First-principles data

* β-Ga2O3 (110) twin boundary: r2SCAN (remark: a lower structure may exist) minimum Ga-Ga separation 2.82 angstrom, shortest Ga-O distance 1.83 angstrom, minimum O-O separation 2.49 angstrom